Simulation summary

TiCoGa2 (space group Cmcm), (001) surface, 9.2 Å film by TM (remark: doubtful: it includes the strain energy of another functional's geometry) -> E_surf 2.23 J/m^2